DFT results

[MACE-MPA-0 (machine-learned potential)] intermetallic CoNiAu2Sn8 [I4/mmm]: VRH shear modulus G = 19.47 GPa, Young's modulus (Voigt–Reuss–Hill average) = 53.78 GPa, highest zone-center phonon frequency of the computed cell = 157.8 cm-1, mixing energy relative to CoAuSn4 and NiAuSn4 in the P4/mmm structure = 0.890 meV per atom, ν_VRH = 0.381, polycrystalline longitudinal elastic wave velocity vl = 3.425 km/s
[DFT (PBEsol)] Ta4NbVC3 (tantalum niobium vanadium carbide) [P3m1]: VRH shear modulus G = 132.8 GPa, Young's modulus (Voigt–Reuss–Hill average) = 339.6 GPa, elastic stiffness coefficient c11 = 476.6 GPa, elastic stiffness coefficient c12 = 155.7 GPa, elastic stiffness coefficient c13 = 136.4 GPa, elastic stiffness coefficient c33 = 491.7 GPa